Simulation summary

With r²SCAN, we obtain for HfZr2CN2 (I4mm) an average DOS within approximately ±0.2 eV of the Fermi level of 0.248 states/eV per atom, a direction-averaged Drude plasma frequency of 6.334 eV, an in-plane Drude plasma frequency of 7.090 eV, a c-axis unscreened plasma energy of 4.453 eV, a mean ρ_0 × λ over crystal directions of 10.99 10⁻¹⁶ Ω m² and a ρλ figure of merit for basal-plane transport of 8.961 10⁻¹⁶ Ω m².
Calculations on the Ni-Ag-Au compound Ni8AgAu (P2/m) with BEEF-vdW yield an average DOS within approximately ±0.2 eV of the Fermi level of 1.543 states/eV per atom, a spin polarization near the Fermi level of -77.15 % and a max. atomic spin moment m_s of 0.693 μ_B.
Calculations on Zr3Ge (Pm-3m) (on the lattice of Ti3Ge) with r2SCAN+rVV10 yield an average DOS within approximately ±0.2 eV of the Fermi level of 0.891 states/eV per atom and an average band velocity magnitude at E_F of 4.677 10⁵ m/s.
Calculations on ZrAuLi2 (Pmm2) with MS2 yield an average DOS within approximately ±0.2 eV of the Fermi level of 0.599 states/eV per atom and an average band velocity magnitude at E_F of 3.832 10⁵ m/s.
Calculations on ZrHfSe2Te2 (P2/m) with vdW-DF3-opt2 yield an average DOS within approximately ±0.2 eV of the Fermi level of 0.185 states/eV per atom.
Calculations on CoPdNi4 (Cmmm) with HISS (remark: doubtful: the cell isn't fully relaxed) yield an average DOS within approximately ±0.2 eV of the Fermi level of 0.254 states/eV per atom, a spin polarization near the Fermi level of -25.04 % and a max. atomic spin moment m_s of 2.046 μ_B.
Calculations on the Sr-Pb-Bi compound SrPb2Bi (P4/mmm) with LDA (remark: doubtful) yield an average DOS within approximately ±0.2 eV of the Fermi level of 0.559 states/eV per atom.
Calculations on the Eu-Sc-Zn compound EuScZn4 (Pmmm) with LDA yield an average DOS within approximately ±0.2 eV of the Fermi level of 0.885 states/eV per atom, a spin polarization near the Fermi level of 38.92 % and a max. atomic spin moment m_s of 6.650 μ_B.
Calculations on the Ti-Au-Zn compound Ti3AuZn2 (P4mm) with LDA yield an average DOS within approximately ±0.2 eV of the Fermi level of 0.652 states/eV per atom.
Calculations on GeSc2Te4 (R3m) with r2SCAN+rVV10 yield an average DOS within approximately ±0.2 eV of the Fermi level of 0.191 states/eV per atom.
With WC, we obtain for CaPtSiGe2 (I4mm) (+2.4% biaxial strain in the (110) plane, other dimensions held) an average DOS within approximately ±0.2 eV of the Fermi level of 0.341 states/eV per atom.
With LDA, we obtain for Mo4C (I41/amd) an average DOS within approximately ±0.2 eV of the Fermi level of 0.770 states/eV per atom.
Calculations on the Mg-La-Pd compound Mg2La2Pd (I4/mmm) with r2SCAN+SOC (remark: doubtful) yield an average DOS within approximately ±0.2 eV of the Fermi level of 0.743 states/eV per atom.
With r2SCAN-L, we obtain for half-Heusler MgPtSb (F-43m) (+0.5% biaxial strain in the (110) plane) an average DOS within approximately ±0.2 eV of the Fermi level of 0.423 states/eV per atom, an average band velocity magnitude at E_F of 7.803 10⁵ m/s, an E(ε) − E(0) of 0.410 meV/atom and a ⟨σ_∥⟩ (tension positive) of 0.667 GPa.
Calculations on niobium antimonide (NbSb) (P213) with optB88-vdW yield an average DOS within approximately ±0.2 eV of the Fermi level of 0.863 states/eV per atom.
With PBEsol, we obtain for scandium niobium silicide (ScNb2Si2) (P4/mbm) an average DOS within approximately ±0.2 eV of the Fermi level of 0.458 states/eV per atom, an isotropic shear modulus μ (Hill approximation) of 120.5 GPa, a VRH Young's modulus of 291.8 GPa, an elastic stiffness constant C11 of 328.4 GPa, an elastic stiffness constant C12 of 72.18 GPa and an elastic stiffness constant C13 of 104.3 GPa.